Computed values

compound, space group, theory, nearest neighbours (Cu–F) [Å], nearest neighbours (Cu–Cl) [Å], nearest neighbours (K–Cl) [Å]
KCuCl2F, I4/mcm, r2SCAN, 1.93, 2.26, 3.21